Calculated properties

Within RPBE on r2SCAN geometries, Ca migration by the vacancy mechanism in RhAl in Pm-3m (on Al's site, paired with a vacancy of Al) (remark: not checked against measurements) is found to have a vacancy–solute binding energy, positive for attraction of -0.05 eV. Within HSE06, Y on Al's site next to a vacancy of Al in wurtzite AlN in P63mc (charge -2, spin 1/2, about Cs symmetry, nucleus: Y with 4 N at 2.17 to 2.26 Å, part of the defect, 4.51 Å from the atom with the most spin) (remark: the isotropic part lacks core polarization) is found to have a ⁸⁹Y isotropic hyperfine coupling constant of 0.38 MHz and an axial component b of the ⁸⁹Y hyperfine tensor (where A∥ = a + 2b) of -0.39 MHz. Within r2SCAN+rVV10, a ferroelectric Pca2_1 Hf0.5Zr0.5O2(001) film sandwiched between Ta-terminated TaN(111) electrodes under short-circuit conditions (8 cation planes thick, ordered alloy, rock-salt TaN strained to fit the film, abrupt single-domain model, polarization counted from cubic fluorite, with 1/2 O added and 1/2 H added for each outermost cation at its top interface, polarized toward the top interface, at the interface that the polarization points toward) (remark: not checked against measurements; an electrode reconstructed) is found to have a surface density of contacts between the film's H and the electrode's Ta of 6.3 per nm², a minimum H(film)–Ta(electrode) interatomic distance d_min of 1.83 Å, a ⟨d⟩ of H(film)–Ta(electrode) contacts of 1.89 Å, a surface density of contacts between the film's O and the electrode's Ta of 13.9 per nm², a minimum O(film)–Ta(electrode) interatomic distance d_min of 1.97 Å and a ⟨d⟩ of O(film)–Ta(electrode) contacts of 2.06 Å. Within LAK on r2SCAN geometries, a Ga atom (bonded to 4 O at 1.83 to 1.86 Å) in amorphous Ga-Zn-O with Ga:Zn = 1:1 (defect-free, melt-quenched sample 8) (remark: such values missed their lab check; a learned potential made the glass) is found to have a gallium-71 quadrupolar coupling C_Q of 5.8 MHz. A Pd-for-Sn substitution in tetragonal rutile tin(IV) oxide (total magnetization (μB): 0 for q = 0, 1 for q = -1) was studied in HSE06, where its (0/1-) defect level above the top of the valence band equals 2.80 eV and its (0/1-) defect level below the bottom of the conduction band equals 0.06 eV. An O atom (bonded to 4 Zn; 3.09 Å from the defect) at an O vacancy holding one H (charge -1; as H on metal; the missing O was bonded to 2 In and 2 Zn; nearest metals Zn at 1.8 Å, Zn at 2.0 Å, In at 2.3 Å, In at 2.7 Å and Zn at 3.4 Å) in amorphous In-Zn-O with In:Zn = 1:5 was studied in r²SCAN (remark: not checked against measurements; a learned potential made the glass; it may ionize in a larger cell; metals trap two of the electrons, and in HSE06 such forms are almost never as stable as charge +1; without the cell's charged background, about 0.2 eV higher per unit of positive charge; with the core hole its sign may differ), where its initial-state ΔBE(O 1s) vs. the O mean in the defect-free film equals 0.07 eV and its initial-state ΔBE(O 1s) vs. the same atom without the defect equals 0.08 eV. Fe at an interstitial site in bixbyite indium sesquioxide in Ia-3, No. 206 (net charge: +2, number of unpaired electrons: 4) was studied in PBEsol (partly with r2SCAN force constants) + T-matrix (remark: not checked against measurements; the defect's scattering is probably a little low; a charged defect's resonance can depend on the cell's size; leaves out scattering by the defect's spin or reorientation; rough, as an atom is too loosely held to be harmonic), where its lowest resonant phonon-scattering frequency, sharp or broad, from the scattering phase shifts equals 1.1 THz. Within HSE06, a F-for-O substitution complexed with a N-for-O substitution in cubic scandium(III) oxide in Ia-3, No. 206 (most stable configuration of each charge state) (remark: not checked against measurements) is found to have a relaxation volume of the defect with charge 0 of 3.5 Å³, a (dE_f/dε_∥)_min over orientations, (001) biaxial strain, tension positive, q = 0 of -47 meV/%, a biaxial strain coefficient of the defect formation energy ((001) plane, tensile positive), highest value over all orientations, charge state 0 of -42 meV/%, a strain sensitivity of the defect formation energy under [110] uniaxial tensile stress, signed minimum over orientations (q = 0) of -31 meV/% and a strain sensitivity of the defect formation energy under [110] uniaxial tensile stress, signed maximum over orientations (q = 0) of -4 meV/%. the aqueous cleavage of the Si-N bond of SiF3-NHSi(NH2)3 (a cluster model of silicon nitride) by F⁻ (3 further explicit waters, etchant at 1 mol/L, associative path) was studied in ωB97M-V/SMD//B3LYP-D4 (remark: this method missed its lab check; ωB97M-V's Si-N barriers are far below those from measured etch rates), where its contribution of the gas-phase electronic energy to Δ‡G at T = 25 °C equals -26.2 kJ mol⁻¹, its implicit-solvent correction to the activation free energy at 25 °C equals -6.9 kJ mol⁻¹, its vibrational zero-point term in the activation Gibbs energy at T = 25 °C equals 14.2 kJ mol⁻¹, its thermal enthalpy term in the activation free energy at 25 °C equals -5.4 kJ mol⁻¹ and its -TΔS term in the Gibbs free energy barrier at 25 °C equals 67.4 kJ mol⁻¹. Within r2SCAN with HSE06 band edges + a hydrogenic model with r2SCAN's band mass, a Li-for-In substitution in wurtzite indium mononitride in P6_3mc, No. 186 (remark: an unsure finite-size correction; this method missed its lab check) is found to have a (2+/1+) defect level above the top of the valence band of 0.66 eV, a (2+/1+) defect level below the bottom of the conduction band of 0.02 eV, a (1+/0) defect level above the top of the valence band of 0.67 eV and a (1+/0) defect level below the bottom of the conduction band of 0.01 eV. Within ωB97M-V/SMD//B3LYP-D4, the wet-etch step in which water, with the help of NH3(aq), cleaves the B-O bond of BF2-OSi(OH)3 (model cluster for borosilicate glass) (extra explicit waters: 3, etchant: 1 M, mechanism: associative) (remark: this method missed its lab check) is found to have a complexation free energy at 25 °C (reactant complex minus separated reactants) of 8.5 kJ mol⁻¹, a Gibbs energy change from the separated reactants to the first intermediate (adduct) at 25 °C of -76.3 kJ mol⁻¹, a Gibbs energy ΔG of transition state 2 (transfer of hydrogen) relative to the infinitely separated reactants at 25 °C of -9.9 kJ mol⁻¹, a Gibbs energy ΔG of the 2nd intermediate (addition complex) relative to the infinitely separated reactants at 25 °C of -11.6 kJ mol⁻¹ and a Gibbs energy ΔG of the post-reactive complex relative to the reactants at infinite separation (25 °C) of -69.2 kJ mol⁻¹. An In atom (with a share of the trapped electrons; neighbours O at 2.20, 2.27, 2.28, 2.29 and 2.41 Å; nearest metal Ga at 2.86 Å; 1.78 Å from the defect) at an O vacancy with one H 2.3 Å away (charge -1; as H on metal; the missing O was bonded to 2 In and 1 Ga; the metals nearest to the vacant site are Ga at 1.4 Å, In at 1.8 Å, In at 2.2 Å, Ga at 3.3 Å and Zn at 3.5 Å) in a-InGaZnO4 cooled at a rate of 3 × 10¹² K/s was studied in LAK on r2SCAN geometries (remark: such values missed their lab check, which had only other elements; a learned potential made the glass; metals trap two of the electrons, and in HSE06 such forms are almost never as stable as charge +1), where its C_Q(¹¹⁵In) equals -224 MHz and its ηQ equals 0.79.